crystal	space group	functional	remark	result
Al2In2NSb3	P3m1, trigonal	DFT (PBEsol)	-	D(E) averaged from about 0.2 eV below to about 0.2 eV above E_F 0.163 states/eV per atom
Zn2CdMgSe3S	Cm, monoclinic	r2SCAN+D3(BJ)-ATM	-	formation energy from the elements -1.00 eV atom⁻¹
SnC	P42/mnm, tetragonal	DFT (r2SCAN)	doubtful	static relative permittivity 12.5
ScCsTe2	P63/mmc, hexagonal	DFT (PBEsol)	-	min. optical phonon freq. at Γ (imag. as negative) 31.87 cm^-1